Computed values

crystal, system, method, remark, ZPE-uncorrected reaction energy (electronic energies only) [eV], reaction free energy at 200 °C with each gas at 1 bar [eV], reaction free energy at 300 °C with each gas at 1 bar [eV], reaction free energy at 400 °C with each gas at 1 bar [eV]
reaction Ru(acac)3(g) + 15/2 H2(g) → Ru(s) + 6 CO(g) + 9 CH4(g), acac: acetylacetonate, r2SCAN+rVV10//rev-vdW-DF2, "this method missed its lab check, putting depositions too far uphill", -0.49, -5.52, -6.64, -7.72
reaction MoO2(acac)2(g) + 2 Si2H6(g) → Mo(s) + 2 CH3CCC(CH3)O(g) + 4 SiO(g) + 7 H2(g), acac: acetylacetonate, RPBE//rev-vdW-DF2, "this method missed its lab check, putting depositions too far uphill", 8.69, 1.15, -0.26, -1.66